Q: What does DFT-r2SCAN give for the (21-32) TB in hcp-Os?
A: The minimum Os-Os distance is 2.49 angstrom.